Computed values

Within HSE06+D3, BeS (P-3m1, #164) is found to have an elastic constant C44 of 3.17 GPa and a polycrystalline Poisson's ratio ν (Hill average) of 0.274.
Within PET-OMat-S (machine-learned potential), Pt4Cu5 (I4/mmm) is found to have an elastic constant C44 of 85.74 GPa, a polycrystalline Poisson's ratio ν (Hill average) of 0.354, a polycrystalline longitudinal sound velocity of 4.224 km s⁻¹, a v_t (polycrystal) of 2.010 km s⁻¹ and a Debye temperature Θ_D from the average sound velocity of 282.0 K.
BaIr₂O₉Sr₃ (P-3m1, #164) was studied in MACE-MPA-0 (machine-learned potential), where its elastic constant C44 equals 49.78 GPa, its Γ-point frequency of the computational cell's topmost phonon branch equals 739.9 cm-1, its polycrystalline Poisson's ratio ν (Hill average) equals 0.276, its polycrystalline longitudinal sound velocity equals 4.630 km s⁻¹, its v_t (polycrystal) equals 2.576 km s⁻¹ and its Debye temperature Θ_D from the average sound velocity equals 337.4 K.
Within MACE-MPA-0 (machine-learned potential), Y4SiGeS2 (I-4m2) is found to have an elastic constant C44 of 28.02 GPa, a polycrystalline Poisson's ratio ν (Hill average) of 0.247, a polycrystalline longitudinal sound velocity of 5.434 km s⁻¹, a v_t (polycrystal) of 3.148 km s⁻¹ and a Debye temperature Θ_D from the average sound velocity of 363.6 K.
Within MACE-MPA-0 (machine-learned potential), AsBaGe (P-6m2, #187) is found to have an elastic constant C44 of 22.36 GPa and a polycrystalline Poisson's ratio ν (Hill average) of 0.390.
CoFe₂Mn (P-6m2, #187) was studied in MEAM (force field), where its elastic constant C44 equals 42.20 GPa, its polycrystalline Poisson's ratio ν (Hill average) equals 0.366, its polycrystalline longitudinal sound velocity equals 5.559 km s⁻¹, its v_t (polycrystal) equals 2.553 km s⁻¹ and its Debye temperature Θ_D from the average sound velocity equals 376.9 K.
Si4GeSn3 (P3m1) was studied in PET-OMAD-S (machine-learned potential), where its elastic constant C44 equals 27.66 GPa, its polycrystalline Poisson's ratio ν (Hill average) equals 0.280 and its Vickers hardness (empirical model) equals 4.761 GPa.
Within SevenNet-0 (machine-learned potential), As₂LaZn₂ (P-3m1, #164) is found to have an elastic constant C44 of 28.19 GPa, a polycrystalline Poisson's ratio ν (Hill average) of 0.348, a polycrystalline longitudinal sound velocity of 3.948 km s⁻¹, a v_t (polycrystal) of 1.905 km s⁻¹ and a Debye temperature Θ_D from the average sound velocity of 226.6 K.
Within PET-OMat-S (machine-learned potential), BaFe2H6 (P6/mmm) is found to have an elastic constant C44 of 20.54 GPa, a polycrystalline Poisson's ratio ν (Hill average) of 0.270, a polycrystalline longitudinal sound velocity of 4.272 km s⁻¹, a v_t (polycrystal) of 2.398 km s⁻¹ and a Debye temperature Θ_D from the average sound velocity of 364.8 K.
Within PET-OMat-S (machine-learned potential), ordered In₀.₅Ga₀.₅P₀.₂₅Sb₀.₇₅ (P3m1, #156) is found to have an elastic constant C44 of 20.22 GPa, a polycrystalline Poisson's ratio ν (Hill average) of 0.272, a Vickers hardness (empirical model) of 3.518 GPa, a polycrystalline longitudinal sound velocity of 3.792 km s⁻¹, a v_t (polycrystal) of 2.122 km s⁻¹ and a Debye temperature Θ_D from the average sound velocity of 224.6 K.
CoPt4 (I4/m) was studied in PET-OMat-S (machine-learned potential), where its elastic constant C44 equals 91.81 GPa, its polycrystalline Poisson's ratio ν (Hill average) equals 0.354, its polycrystalline longitudinal sound velocity equals 4.069 km s⁻¹, its v_t (polycrystal) equals 1.933 km s⁻¹ and its Debye temperature Θ_D from the average sound velocity equals 263.4 K.
Ag5Al4 (I4/mmm) was studied in EAM (force field), where its elastic constant C44 equals 39.51 GPa, its polycrystalline Poisson's ratio ν (Hill average) equals 0.373, its polycrystalline longitudinal sound velocity equals 4.531 km s⁻¹, its v_t (polycrystal) equals 2.038 km s⁻¹ and its Debye temperature Θ_D from the average sound velocity equals 267.5 K.
NiO₄Sb (I4₁md, #109) was studied in CHGNet 0.3.0 (machine-learned potential), where its elastic constant C44 equals 33.34 GPa, its Γ-point frequency of the computational cell's topmost phonon branch equals 635.2 cm-1, its polycrystalline Poisson's ratio ν (Hill average) equals 0.373, its polycrystalline longitudinal sound velocity equals 5.085 km s⁻¹, its v_t (polycrystal) equals 2.290 km s⁻¹ and its Debye temperature Θ_D from the average sound velocity equals 344.6 K.
Within r²SCAN, BaS₂Zn (P4₂/m, #84) is found to have an elastic constant C44 of 18.18 GPa, a polycrystalline Poisson's ratio ν (Hill average) of 0.286, a polycrystalline longitudinal sound velocity of 3.804 km s⁻¹, a v_t (polycrystal) of 2.081 km s⁻¹ and a Debye temperature Θ_D from the average sound velocity of 217.4 K.
Within r²SCAN, Ag₃AuNi₆Sn₂ (P3m1, #156) is found to have an elastic constant C44 of 34.05 GPa, a polycrystalline Poisson's ratio ν (Hill average) of 0.340, a polycrystalline longitudinal sound velocity of 4.375 km s⁻¹, a v_t (polycrystal) of 2.155 km s⁻¹ and a Debye temperature Θ_D from the average sound velocity of 286.8 K.
Within Stillinger-Weber (force field), ordered CdS₀.₈Se₀.₂ (I-4, #82) is found to have an elastic constant C44 of 44.16 GPa, a polycrystalline Poisson's ratio ν (Hill average) of 0.229, a polycrystalline longitudinal sound velocity of 4.714 km s⁻¹, a v_t (polycrystal) of 2.793 km s⁻¹ and a Debye temperature Θ_D from the average sound velocity of 313.4 K.